Simulation summary

- Ge(111), with one H on each top Ge atom, etch step (*Ge)SiHF2 → *GeF + SiHF(g) (SiHF leaving), 1.25 nm² cell: r2SCAN+rVV10 (remark: the saddle covers only part of the step; the saddle may be that of another motion) zero-point correction to the activation barrier -0.08 eV